Calculated properties

The zinc-iron pair (Zn_{Ga}–Fe_{Ga}) in beta-Ga2O3 (charge -1, spin 5/2, on the Ga site with 4 O at a mean 1.84 Å and the Ga site with 6 O at a mean 2.00 Å, about C1 symmetry, nucleus: Fe with 6 O at 1.88 to 2.17 Å, part of the defect and with the most spin) was studied in HSE06 hybrid DFT (remark: transition-metal guests' couplings missed their lab check; the orbital term is left out, and may be large), where its ⁵⁷Fe Fermi contact coupling equals -20.1 MHz and its ⁵⁷Fe dipolar hyperfine parameter A_dip (A∥ = A_iso + 2A_dip) equals 0.08 MHz.
Fe on Ga's site next to interstitial N in wurtzite GaN in P63mc (charge -1, spin 3/2, about Cs symmetry, nucleus: Fe with 5 N at 1.91 to 2.10 Å, part of the defect and with the most spin) was studied in DD-PBE0 on HSE06 geometries (remark: transition-metal guests' couplings missed their lab check; the orbital term is left out, and may be large), where its ⁵⁷Fe Fermi contact coupling equals -13.9 MHz and its ⁵⁷Fe dipolar hyperfine parameter A_dip (A∥ = A_iso + 2A_dip) equals -7.36 MHz.